Li2AlCrO4 in R-3m
functional: r2SCAN+U
maximum local magnetic moment: 2.38 μB
saturation magnetisation μ_0M_s: 0.00 T
ferromagnetic stabilization energy relative to the lowest competing magnetic order: -81 meV per magnetic atom

LaMnO3 in Imma
functional: r2SCAN+U
maximum local magnetic moment: 3.50 μB
saturation magnetisation μ_0M_s: 0.77 T
abs((N_↑ − N_↓)/(N_↑ + N_↓)) at EF: 100 %
ferromagnetic stabilization energy relative to the lowest competing magnetic order: 133 meV per magnetic atom
experiment: LaMnO3 (Pnma): ordered moment 3.7 μB (for Mn)

YFe4Zn8 in I4/mmm
functional: r²SCAN
maximum local magnetic moment: 2.68 μB
saturation magnetisation μ_0M_s: 0.00 T
abs((N_↑ − N_↓)/(N_↑ + N_↓)) at EF: 0.0 %
ferromagnetic stabilization energy relative to the lowest competing magnetic order: -62 meV per magnetic atom

Cs3FeO(PO4) in Ama2
functional: r2SCAN+U
maximum local magnetic moment: 3.23 μB
saturation magnetisation μ_0M_s: 0.00 T
ferromagnetic stabilization energy relative to the lowest competing magnetic order: -57 meV per magnetic atom

LaMnON in Pmmn
functional: r²SCAN
maximum local magnetic moment: 3.65 μB
saturation magnetisation μ_0M_s: 0.00 T
ferromagnetic stabilization energy relative to the lowest competing magnetic order: -419 meV per magnetic atom

Zr2MnIrSi2 in Pmc2_1
functional: r²SCAN
maximum local magnetic moment: 3.26 μB
saturation magnetisation μ_0M_s: 0.00 T
abs((N_↑ − N_↓)/(N_↑ + N_↓)) at EF: 0.0 %
ferromagnetic stabilization energy relative to the lowest competing magnetic order: -12 meV per magnetic atom

NiFe3O6 in R3
functional: r2SCAN+U
remark: the magnetic order is undecided
maximum local magnetic moment: 3.89 μB
saturation magnetisation μ_0M_s: 0.23 T
abs((N_↑ − N_↓)/(N_↑ + N_↓)) at EF: 100 %
ferromagnetic stabilization energy relative to the lowest competing magnetic order: -141.2 meV per magnetic atom

CuSbF5 in P21
functional: r²SCAN
maximum local magnetic moment: 0.74 μB
saturation magnetisation μ_0M_s: 0.00 T
ferromagnetic stabilization energy relative to the lowest competing magnetic order: -36 meV per magnetic atom

Sr3CrSbO3 in P6_3/m
functional: r2SCAN+rVV10
maximum local magnetic moment: 2.20 μB
saturation magnetisation μ_0M_s: 0.00 T
ferromagnetic stabilization energy relative to the lowest competing magnetic order: -358 meV per magnetic atom

RbVO2 in I-42d
functional: r2SCAN+rVV10
maximum local magnetic moment: 1.45 μB
saturation magnetisation μ_0M_s: 0.35 T
abs((N_↑ − N_↓)/(N_↑ + N_↓)) at EF: 100 %
ferromagnetic stabilization energy relative to the lowest competing magnetic order: 14 meV per magnetic atom

Co4Si in R-3m
functional: r²SCAN
maximum local magnetic moment: 1.89 μB
saturation magnetisation μ_0M_s: 1.40 T
abs((N_↑ − N_↓)/(N_↑ + N_↓)) at EF: 58 %
ferromagnetic stabilization energy relative to the lowest competing magnetic order: 86 meV per magnetic atom

CuFe2VS4 in P-42m
functional: r²SCAN
maximum local magnetic moment: 2.88 μB
saturation magnetisation μ_0M_s: 0.00 T
ferromagnetic stabilization energy relative to the lowest competing magnetic order: -38 meV per magnetic atom